scalar-relativistic LDA gives an isolated pair of neutral B and Mn atoms (lowest electronic state found, relative to the separate atoms) (remark: not checked against measurements) an interaction energy at a separation of 1.4 Å of -1.919 eV, an interaction energy at a separation of 1.5 Å of -2.686 eV and an interaction energy at a separation of 1.6 Å of -2.852 eV.